DFT results

Task: estimate the DD-PBE0 on HSE06 geometries result for the point defect Ga_{Zr} in monoclinic zirconia in P2_1/c (charge 0, spin 1/2, about C1 symmetry, nucleus: Zr with 7 O at 2.05 to 2.29 Å, 2.29 Å from the atom with the most spin) (remark: a lower, rearranged state exists).
Answer: CQ(⁹¹Zr) -35.1 MHz and local spin population from Voronoi analysis -0.012 electrons

Q: What does PBEsol on HSE06 geometries give for a La_{Hf}-H_{i} pair in ordered Hf0.5Zr0.5O2 in Pc (polar orthorhombic phase, Hf and Zr in alternate (001) planes, charge -1, spin 1/2, about C1 symmetry, nucleus: Zr with 7 O at 2.07 to 2.30 Å, with the most spin) (remark: not checked against measurements; this charge is never the stable one)?
A: The CQ(⁹¹Zr) is 36.2 MHz.